| compound | space group | method | theoretical energy gap [eV] |
|---|---|---|---|
| In2AlP3 | P3m1 | HSE06@PBE | 1.97 |